Computed values

r2SCAN gives an O atom (bonded to 1 Ga and 2 Zn; to 1 In, 1 Ga and 2 Zn without the defect; 3.18 Å from the defect) at an O vacancy (charge +2; the missing O was bonded to 2 In and 2 Zn; nearest metals In at 2.4 Å, Zn at 2.4 Å, Zn at 2.5 Å, In at 2.7 Å and Ga at 3.4 Å) in low-density a-InGaZnO4 (ρ = 5.24 g/cm³) (remark: such values missed their lab check; a learned potential made the glass) a quadrupole coupling C_Q of ¹⁷O of 4.64 MHz and a field-gradient asymmetry η of 0.82.